Calculated properties

Q: What does DFT-PBEsol give for La/F co-substituted TiO₂ (α-PbO₂ type, 16 f.u., 1 La replacing Ti and 1 F replacing O) (lowest arrangement found, stress-free) (remark: the same calculation in r2SCAN+rVV10 missed its lab check; the rutile cell is partly reconstructed; the rutile cell can't hold a distortion that may lower it; the α-PbO2-type cell is partly reconstructed; these methods wrongly put other TiO2 phases below rutile; the α-PbO2-type cell's phonons weren't tested)?
A: The energy relative to the rutile phase is -44.2 meV per formula unit.